DFT results

[r2SCAN+rVV10] non-polar orthorhombic (Pbcn) HfO2 with Y on 6.25% of the cation sites and Ta on 6.25% of the cation sites, clamped to the polar phase's (001) plane at -2% biaxial strain, in its own lowest orientation, one quasi-random Hf28Y2Ta2O64 cell: mean Bader charge of Y = 2.26 e, mean Bader charge of Hf = 2.73 e, mean Bader charge of Ta = 3.05 e, mean Bader charge of O = -1.36 e